Task: estimate the PBE result for GeSi₂ (space group C2/m, monoclinic) (-3% uniaxial strain along [100]).
Answer: strain energy per atom 8.613 meV per atom and uniaxial tensile stress (negative in compression) -4.259 GPa

Task: estimate the PBEsol result for BiSb (space group R3m) (+4.5% uniaxial strain along [0001]).
Answer: strain energy per atom 6.012 meV per atom and uniaxial tensile stress (negative in compression) 1.220 GPa

Q: What does PET-OMat-S (machine-learned potential) give for zincblende indium antimonide (+2% biaxial strain in the (111) plane)?
A: The strain energy per atom is 6.273 meV per atom and the mean in-plane stress (negative in compression) is 1.368 GPa.

Task: estimate the PBEsol result for the potassium lithium telluride KLiTe (space group P4/nmm, tetragonal) (-1% biaxial strain in the (001) plane).
Answer: strain energy per atom 0.668 meV per atom and mean in-plane stress (negative in compression) -0.383 GPa